Relaxed structures from a DFT study of Na on Zn's site next to Si on Zn's site in ZnO (P63mc)

They can include metastable forms, forms that only their symmetry keeps from distorting, and reference structures, such as a clean host or a free molecule. Many lattices were held, and may come from another functional. Learned potentials proposed many of the starting structures, and made any amorphous part.

A supercell with the defect (1 Na, 36 O, 1 Si and 34 Zn atoms, charge +1), relaxed in r2SCAN:
72
Lattice="1.6177 -8.4059 -5.2115 -1.6177 8.4059 -5.2115 9.7063 0 -5.2115" pbc="T T T"
O 8.084 -0.918 -13.666
Zn 9.709 -1.865 -13.023
Zn 8.145 0.919 -13.022
O 4.87 0.923 -11.053
O 8.038 0.944 -11.082
O 6.475 3.715 -11.094
O 8.063 6.559 -11.059
O 8.11 -4.999 -10.96
O 6.517 -1.884 -11.031
O 9.651 -1.949 -11.049
Zn 9.736 -3.767 -10.403
Zn 6.407 -3.739 -10.41
Zn 4.869 -0.953 -10.425
Zn 1.618 -0.936 -10.435
Zn 8.106 -0.909 -10.411
Zn 3.225 1.859 -10.449
Zn 6.455 1.871 -10.416
Zn 4.863 4.655 -10.426
Zn 8.076 4.681 -10.423
O 8.11 -6.56 -8.766
O 6.485 -3.755 -8.457
O 3.249 -3.715 -8.453
O 1.603 -0.952 -8.469
O -0.023 1.902 -8.471
O 1.601 4.686 -8.484
O 9.696 -3.76 -8.449
O 4.87 -0.926 -8.433
O 8.096 -0.916 -8.419
O 3.246 1.847 -8.435
O 6.486 1.869 -8.443
O 4.89 4.665 -8.445
O 8.064 4.665 -8.434
O 4.865 -6.538 -8.292
Zn 1.636 -4.651 -7.863
Zn 4.869 0.937 -7.857
Zn 8.097 0.941 -7.852
Zn 3.221 3.747 -7.854
Zn 6.424 -7.506 -7.807
Zn 4.84 -4.681 -7.804
Zn 8.086 -4.663 -7.833
Zn 3.228 -1.851 -7.835
Zn 6.478 -1.884 -7.833
Zn 9.718 -1.878 -7.826
Zn 1.596 0.922 -7.829
Zn 6.473 3.721 -7.843
Zn 0.022 3.754 -7.789
Zn 1.624 6.539 -7.824
Zn 4.866 6.522 -7.792
O 1.62 -4.646 -5.879
O 6.497 -1.88 -5.855
O 1.417 0.818 -5.918
O 3.238 3.884 -5.934
O 1.619 6.573 -5.852
O 3.192 -7.473 -5.833
O 4.853 -4.656 -5.81
O 3.26 -1.804 -5.849
O 5.256 0.977 -5.809
O -0.013 3.756 -5.819
O 7.919 1.084 -5.738
Na 3.229 1.821 -5.271
Zn 1.67 -6.47 -5.205
Zn 3.24 -3.691 -5.24
Zn 1.574 -0.955 -5.222
Zn 4.896 -0.966 -5.206
Zn 8.082 -0.964 -5.195
Si 6.521 1.828 -5.221
Zn -0.015 1.872 -5.218
Zn 1.636 4.687 -5.23
O 1.614 -0.949 -3.242
O 4.886 -0.937 -3.244
O -0.014 1.869 -3.218
Zn 1.629 0.928 -2.623

A supercell with the defect (1 Na, 36 O, 1 Si and 34 Zn atoms, charge +1), relaxed in HSE06:
72
Lattice="1.6177 -8.4059 -5.2115 -1.6177 8.4059 -5.2115 9.7063 0 -5.2115" pbc="T T T"
O 8.083 -0.922 -13.665
Zn 9.709 -1.869 -13.024
Zn 8.147 0.916 -13.029
O 4.872 0.923 -11.055
O 8.042 0.942 -11.087
O 6.474 3.715 -11.096
O 8.059 6.559 -11.058
O 8.111 -5.002 -10.959
O 6.514 -1.884 -11.032
O 9.654 -1.949 -11.048
Zn 3.226 1.858 -10.452
Zn 9.741 -3.766 -10.401
Zn 6.404 -3.737 -10.409
Zn 4.867 -0.952 -10.427
Zn 1.614 -0.936 -10.432
Zn 8.105 -0.913 -10.416
Zn 6.459 1.869 -10.425
Zn 4.863 4.653 -10.428
Zn 8.078 4.679 -10.427
O 8.11 -6.558 -8.77
O 6.484 -3.752 -8.456
O 3.247 -3.717 -8.45
O 1.602 -0.952 -8.466
O -0.02 1.899 -8.469
O 1.602 4.685 -8.482
O 9.698 -3.757 -8.448
O 4.867 -0.924 -8.433
O 8.093 -0.916 -8.421
O 3.25 1.848 -8.435
O 6.485 1.868 -8.45
O 4.892 4.664 -8.444
O 8.065 4.662 -8.435
O 4.863 -6.538 -8.283
Zn 1.635 -4.655 -7.861
Zn 4.871 0.938 -7.86
Zn 8.093 0.942 -7.859
Zn 3.222 3.746 -7.85
Zn 6.474 3.717 -7.85
Zn 6.42 -7.509 -7.81
Zn 4.839 -4.68 -7.802
Zn 8.086 -4.655 -7.837
Zn 3.228 -1.852 -7.833
Zn 6.475 -1.88 -7.834
Zn 9.716 -1.875 -7.826
Zn 1.601 0.922 -7.827
Zn 0.023 3.752 -7.791
Zn 1.62 6.538 -7.824
Zn 4.864 6.52 -7.793
O 1.621 -4.648 -5.876
O 6.494 -1.881 -5.855
O 1.429 0.823 -5.915
O 3.235 3.889 -5.931
O 1.616 6.575 -5.851
O 3.191 -7.472 -5.828
O 4.853 -4.656 -5.807
O 3.261 -1.805 -5.846
O 5.261 0.981 -5.807
O -0.013 3.754 -5.821
O 7.914 1.085 -5.737
Na 3.233 1.832 -5.261
Zn 1.669 -6.47 -5.203
Zn 3.241 -3.692 -5.238
Zn 1.578 -0.951 -5.223
Zn 4.897 -0.965 -5.205
Zn 8.078 -0.968 -5.194
Si 6.522 1.83 -5.221
Zn -0.01 1.87 -5.222
Zn 1.633 4.689 -5.229
O 1.613 -0.947 -3.241
O 4.883 -0.939 -3.244
O -0.016 1.867 -3.218
Zn 1.626 0.929 -2.619

A supercell with the defect (1 Na, 36 O, 1 Si and 34 Zn atoms, charge +1), relaxed in PBEsol:
72
Lattice="1.6177 -8.4059 -5.2115 -1.6177 8.4059 -5.2115 9.7063 0 -5.2115" pbc="T T T"
O 8.085 -0.92 -13.666
Zn 9.709 -1.867 -13.023
Zn 8.146 0.918 -13.024
O 9.651 -1.952 -11.05
O 4.868 0.923 -11.051
O 8.037 0.943 -11.084
O 6.476 3.716 -11.095
O 8.065 6.558 -11.061
O 8.109 -4.989 -10.966
O 6.516 -1.879 -11.033
Zn 9.74 -3.768 -10.4
Zn 6.404 -3.732 -10.409
Zn 4.868 -0.952 -10.425
Zn 1.616 -0.935 -10.432
Zn 8.108 -0.91 -10.414
Zn 3.225 1.861 -10.446
Zn 6.455 1.871 -10.42
Zn 4.866 4.654 -10.425
Zn 8.078 4.68 -10.425
O 8.108 -6.56 -8.757
O 6.483 -3.754 -8.457
O 3.249 -3.716 -8.453
O 1.603 -0.953 -8.468
O -0.022 1.903 -8.47
O 1.6 4.686 -8.483
O 9.699 -3.759 -8.448
O 4.867 -0.929 -8.435
O 8.096 -0.918 -8.423
O 3.245 1.848 -8.433
O 6.486 1.869 -8.447
O 4.89 4.667 -8.446
O 8.067 4.665 -8.437
O 4.862 -6.536 -8.279
Zn 1.635 -4.654 -7.863
Zn 4.871 0.935 -7.863
Zn 8.097 0.94 -7.857
Zn 3.222 3.75 -7.852
Zn 6.42 -7.509 -7.804
Zn 4.84 -4.679 -7.798
Zn 8.086 -4.658 -7.834
Zn 3.227 -1.852 -7.831
Zn 6.478 -1.882 -7.834
Zn 9.718 -1.877 -7.826
Zn 1.595 0.921 -7.83
Zn 6.474 3.721 -7.846
Zn 0.023 3.753 -7.788
Zn 1.623 6.539 -7.823
Zn 4.867 6.523 -7.792
O 1.622 -4.646 -5.881
O 6.499 -1.883 -5.858
O 1.409 0.813 -5.921
O 3.235 3.895 -5.935
O 1.617 6.577 -5.853
O 3.193 -7.472 -5.828
O 4.854 -4.654 -5.806
O 3.259 -1.804 -5.847
O 5.253 0.967 -5.818
O -0.011 3.754 -5.819
O 7.932 1.076 -5.745
Na 3.225 1.825 -5.266
Zn 1.672 -6.467 -5.203
Zn 3.24 -3.691 -5.238
Zn 1.571 -0.957 -5.222
Zn 4.899 -0.971 -5.205
Zn 8.083 -0.969 -5.195
Si 6.524 1.826 -5.225
Zn -0.017 1.87 -5.22
Zn 1.634 4.693 -5.228
O 1.614 -0.946 -3.244
O 4.885 -0.938 -3.245
O -0.012 1.868 -3.221
Zn 1.627 0.928 -2.615

A supercell with the defect (1 Na, 36 O, 1 Si and 34 Zn atoms, charge +1), relaxed in RPBE:
72
Lattice="1.6177 -8.4059 -5.2115 -1.6177 8.4059 -5.2115 9.7063 0 -5.2115" pbc="T T T"
O 8.08 -0.91 -13.666
Zn 9.704 -1.857 -13.023
Zn 8.138 0.929 -13.018
O 4.871 0.922 -11.053
O 8.033 0.952 -11.076
O 6.474 3.715 -11.087
O 8.062 6.563 -11.061
O 8.104 -4.994 -10.957
O 9.644 -1.953 -11.049
O 6.525 -1.891 -11.025
Zn 6.414 -3.753 -10.416
Zn 9.728 -3.773 -10.401
Zn 4.877 -0.956 -10.426
Zn 1.622 -0.939 -10.441
Zn 8.109 -0.901 -10.405
Zn 3.223 1.855 -10.448
Zn 6.449 1.875 -10.399
Zn 4.861 4.657 -10.424
Zn 8.073 4.687 -10.421
O 8.105 -6.562 -8.759
O 6.488 -3.762 -8.458
O 3.254 -3.712 -8.454
O 1.6 -0.948 -8.474
O -0.026 1.907 -8.475
O 1.602 4.687 -8.492
O 9.695 -3.766 -8.445
O 4.871 -0.925 -8.433
O 8.097 -0.917 -8.413
O 3.242 1.844 -8.434
O 6.486 1.871 -8.428
O 4.886 4.668 -8.441
O 8.061 4.671 -8.431
Zn 1.635 -4.646 -7.871
Zn 3.218 3.745 -7.856
Zn 6.431 -7.497 -7.809
Zn 4.842 -4.686 -7.809
Zn 8.085 -4.676 -7.826
Zn 6.478 -1.892 -7.838
Zn 9.72 -1.884 -7.828
Zn 3.226 -1.846 -7.838
Zn 1.59 0.926 -7.83
Zn 4.864 0.936 -7.848
Zn 8.101 0.94 -7.84
Zn 6.471 3.728 -7.83
Zn 0.026 3.757 -7.785
Zn 1.63 6.54 -7.826
Zn 4.868 6.525 -7.786
O 1.617 -4.642 -5.887
O 6.496 -1.879 -5.858
O 3.256 -1.794 -5.852
O 1.421 0.822 -5.914
O 3.241 3.853 -5.93
O 1.625 6.568 -5.853
O 3.193 -7.476 -5.843
O 4.851 -4.659 -5.812
O 5.246 0.978 -5.805
O -0.012 3.76 -5.814
O 7.923 1.084 -5.737
Zn 3.237 -3.685 -5.251
Na 3.234 1.798 -5.286
Zn 1.674 -6.468 -5.212
Zn 1.566 -0.959 -5.224
Zn 4.894 -0.964 -5.205
Zn 8.081 -0.954 -5.2
Si 6.518 1.827 -5.22
Zn -0.014 1.877 -5.214
Zn 1.648 4.679 -5.23
O 1.617 -0.951 -3.244
O 4.889 -0.934 -3.243
O -0.011 1.87 -3.215
O 3.253 1.868 -3.114
Zn 1.638 0.929 -2.635
